Simulation summary

orthorhombic ordered Cd₀.₅Zn₀.₅S (Pmc2₁) was studied in DFT (r2SCAN), where its electron occupation of the 4d subshell per cadmium atom equals 10, its normalized first moment of the occupied Cd 4d projected density of states about the VBM equals -7.70 eV, its electron occupation of the 3d subshell per zinc atom equals 10, its normalized first moment of the occupied Zn 3d projected density of states about the VBM equals -6.05 eV, its electron occupation of the 3p subshell per sulfur atom equals 5.2 and its normalized first moment of the occupied S 3p projected density of states about the VBM equals -2.30 eV.
triclinic C₂₆H₆F₄N₄S₄ (P-1) was studied in r²SCAN+rVV10, where its hole eff. mass (8° from a) equals 4.2 m₀ and its mh* (19° from c*) equals 13 m₀.
trigonal ZrMg (P-3m1) was studied in DFT (r2SCAN), where its ρλ along the worst axis equals 29.5 ×10⁻¹⁶ Ω m².
Within DFT (r2SCAN), La2Ir3CuGa4 (P-4m2) is found to have an optical absorption per unit volume of a small spherical particle in water between 400 and 700 nm of 17 μm²/μm³ and an optical absorption per unit volume of a small spherical particle in water between 700 and 1350 nm of 5.7 μm²/μm³.
triclinic C₆H₁₀N₄O₈S₂Zn (P-1) was studied in r²SCAN+rVV10, where its elastic constant C44 equals 16.9 GPa, its elastic constant C55 equals 12.3 GPa, its elastic constant C66 equals 11.1 GPa, its elastic constant C14 equals 1.5 GPa, its elastic constant C15 equals -0.8 GPa and its elastic constant C16 equals -1.9 GPa.
Within DFT (r2SCAN), Ag7Ga2Al2 (Imm2) is found to have a spectral width of the indefinite-permittivity range of 0.00 eV and a mean ε2 over 800–2500 nm (interband only, no Drude term) of 41.
Within r²SCAN+rVV10, monoclinic TiAsSe₄ (C2/m) is found to have an electron occupation of the 3d subshell per titanium atom of 2.6, a mean energy of the filled titanium 3d states measured from the Fermi level of -2.37 eV, an electron occupation of the 4s subshell per arsenic atom of 1.8, a mean energy of the filled arsenic 4s states measured from the Fermi level of -10.87 eV, an electron occupation of the 4p subshell per arsenic atom of 2.8 and an electron occupation of the 4p subshell per selenium atom of 4.4.
Within r²SCAN+rVV10, monoclinic NbTiS₄ (P2/m) is found to have an average volume per atom of 19.9 Å³ per atom.
Within DFT (r2SCAN), monoclinic Sn₂Au₂Ca₃ (C2/m) is found to have a Fermi-level DOS including spin-orbit effects of 0.30 per eV per atom.
Within DFT (r2SCAN), Rb2TlCuF6 (Fm-3m) is found to have a bandgap calculated with spin–orbit coupling (SOC) of 0.00 eV.
Within DFT (r2SCAN), TaFe2Ni (P4/mmm) is found to have an electron occupation of the 5d subshell per tantalum atom of 4.1, a mean energy of the filled tantalum 5d states measured from the Fermi level of -3.28 eV, an electron occupation of the 3d subshell per iron atom of 6.8, a mean energy of the filled iron 3d states measured from the Fermi level of -2.40 eV, an electron occupation of the 3d subshell per nickel atom of 8.8 and a mean energy of the filled nickel 3d states measured from the Fermi level of -2.41 eV.
Within r²SCAN+rVV10 shifted to the HSE06 gap, monoclinic NpBaRb₂Te₄ (P2/m) is found to have a theoretical absorption onset energy minus bandgap of 0.37 eV, a direct-transition absorption onset at α = 10 × 10⁴ cm⁻¹ of 1.70 eV, an absorption coefficient at 589 nm from direct transitions of 12 per μm and an ideal solar cell efficiency for a 0.5 μm thick absorber with direct absorption only of 22.1 %.
tetragonal AlFeRh₂ (P4/mmm) was studied in DFT (r2SCAN), where its bare plasma frequency ωpl equals 4.67 eV, its rms Fermi velocity ⟨v_F²⟩^(1/2) equals 5.52 ×10⁵ m/s, its resistivity–mean free path product (ρλ) equals 15.0 ×10⁻¹⁶ Ω m², its ħω_p,min equals 3.86 eV, its Drude plasma energy (maximum over directions) equals 5.03 eV and its resistivity scaling figure of merit ρλ for the best axis equals 12.0 ×10⁻¹⁶ Ω m².
triclinic Al₂Au₃Cu₄ (P-1) was studied in DFT (r2SCAN), where its NN Cu–Cu separation equals 2.55 angstrom, its dNN(Cu–Al) equals 2.58 angstrom and its dNN(Au–Al) equals 2.62 angstrom.
monoclinic Zn₁₁AgSc (C2/m) was studied in DFT (r2SCAN), where its mean Sc Bader volume equals 12.9 Å^3, its mean Ag Bader volume equals 18.1 Å^3 and its mean Zn Bader volume equals 15.0 Å^3.
orthorhombic ZnAuCaSr (Amm2) was studied in DFT (r2SCAN), where its wavelength of the dip in R(λ) equals 420 nm and its reflectance at the dip equals 45 %.
LiCu2UCl8 (P-1) was studied in r²SCAN+U, where its dNN(Cu–Cl) equals 2.25 angstrom, its dNN(Li–Cl) equals 2.53 angstrom and its dNN(U–Cl) equals 2.58 angstrom.
hexagonal MnRaH₉ (P6₃/mmc) was studied in hybrid DFT (HSE06), where its theoretical minimum direct band gap equals 4.70 eV, its bandgap calculated with spin–orbit coupling (SOC) equals 4.48 eV and its theoretical Eg^dir (with SOC) equals 4.70 eV.
RbLi2Be2H7 (Pnma) was studied in r²SCAN shifted to the HSE06 gap, where its n(0) equals 1.64, its high-frequency dielectric constant equals 2.69, its 589 nm refractive index equals 1.67, its long-wavelength Δn equals 0.020, its birefringence at 589 nm equals 0.023 and its reciprocal dispersive power equals 33.
monoclinic CuPd₈Si₂ (C2/m) was studied in DFT (r2SCAN), where its optical absorption per unit volume of a small spherical particle in water between 400 and 700 nm equals 20 μm²/μm³ and its optical absorption per unit volume of a small spherical particle in water between 700 and 1350 nm equals 5.2 μm²/μm³.
Within r²SCAN shifted to the HSE06 gap, tetragonal Bi₂SmO₄Br (P4/mmm) is found to have a n(0) of 2.28, a high-frequency dielectric constant of 5.19, a 589 nm refractive index of 2.38, a long-wavelength Δn of 0.114, a birefringence at 589 nm of 0.123 and a direct-transition absorption onset at α = 1 × 10⁴ cm⁻¹ of 3.08 eV.
Within DFT (r2SCAN), orthorhombic AlYSr₂S₅ (Cmc2₁) is found to have an electron occupation of the 4d subshell per yttrium atom of 1.8, an electron occupation of the 3p subshell per aluminum atom of 1.7, an electron occupation of the 3p subshell per sulfur atom of 5.0 and a normalized first moment of the occupied S 3p projected density of states about the VBM of -1.62 eV.
Within DFT (r2SCAN), tetragonal Sn₂SbO₆ (P4₂/mnm) is found to have a density of 6.67 g/cc.
orthorhombic Pr₂SiO₄Te was studied in DFT (r2SCAN), where its dNN(Si–O) equals 1.63 angstrom, its dNN(Pr–O) equals 2.49 angstrom and its dNN(Pr–Te) equals 3.20 angstrom.
orthorhombic PdHf₃Sb₇ (Pnma) was studied in DFT (r2SCAN), where its dNN(Pd–Sb) equals 2.68 angstrom and its dNN(Hf–Sb) equals 2.96 angstrom.
orthorhombic ordered Sr₀.₅Ca₀.₅ (Pmma) was studied in DFT (r2SCAN), where its L* equals 80, its a* equals 1, its b* coordinate in CIELAB colour space equals -3 and its metric chroma C*ab equals 3.
monoclinic NiCu₂O₂ (C2/c) was studied in DFT (r2SCAN), where its energy above the hull (EAH) equals 157 meV/atom, its cohesive energy Ec equals 4.24 eV per atom and its density equals 5.84 g/cc.
Within DFT (r2SCAN), monoclinic Ni₄Co₅Cr₂ (C2/m) is found to have a net spin moment of 0.97 μB/atom.
La8Rh5Ag (I-4) was studied in DFT (r2SCAN), where its lanthanum 5d density of states at the Fermi energy per eV per lanthanum atom equals 0.30, its lanthanum 4f density of states at the Fermi energy per eV per lanthanum atom equals 0.033, its rhodium 4d density of states at the Fermi energy per eV per rhodium atom equals 0.082 and its silver 4d density of states at the Fermi energy per eV per silver atom equals 0.019.
trigonal PdNiZnF₆ (P-31c) was studied in r²SCAN+U, where its avg. Bader charge (Zn) equals 1.52 e, its avg. Bader charge (Ni) equals 1.49 e, its avg. Bader charge (Pd) equals 1.37 e and its avg. Bader charge (F) equals -0.73 e.
Within DFT (r2SCAN), tetragonal Ti₂CaSb₂O (P4/mmm) is found to have a Ti quadrupolar coupling constant CQ (absolute value) of 45.8 MHz, a highest-frequency Ti NQR line of 9.78 MHz, an electric field gradient Vzz at Sb of -1.29 ×10²¹ V/m², a quadrupole asymmetry parameter for antimony of 0.00, a Sb quadrupolar coupling constant CQ (absolute value) of 17.0 MHz and a highest-frequency Sb NQR line of 5.09 MHz.
Within DFT (r2SCAN), orthorhombic Ru₃VSc₂ (Cmmm) is found to have a spectral reflectance R(λ) at 450 nm of 59 %, a spectral reflectance R(λ) at 550 nm of 61 %, a spectral reflectance R(λ) at 633 nm of 62 % and a spectral reflectance R(λ) at 650 nm of 62 %.